First-principles data

YLuGe2O7 in C2 by DFT (r2SCAN) (remark: doubtful: the cell and its end members may not have kept one structure) => mixing energy relative to Lu2Ge2O7 and Y2Ge2O7 in the C2/m structure -2.792 meV/atom